Simulation summary

DFT-r2SCAN run on strontium hexafluorogermanate in Fm-3m, #225, (001) surface, film 12.6 angstroms in thickness finished: ionization energy = 9.22 eV
SG4 run on Sc3IrO (scandium iridium oxide) in R-3c, #167 finished: density of states within about 0.2 eV of the Fermi level = 1.018 states/eV per atom
DFT-r2SCAN run on LaCoGa6 intermetallic in P4/mmm, #123 finished: lattice constant a = 4.223 Å, lattice constant c = 8.027 Å
vdW-DF2 run on Ni2B in Fm-3m (remark: doubtful: it includes the strain energy of another functional's geometry) finished: formation energy = -0.10 eV/atom; vs observed: Ni2B (tetragonal, I4/mcm): formation enthalpy = -63.8 kJ/mol (298 K)